First-principles data

## Al adatom on Cu(111)
r2SCAN+rVV10 results
remark: this method missed its lab check on metal adatoms
adatom adsorption energy E_ads (gas-phase atom as zero, negative if bound): -3.330 eV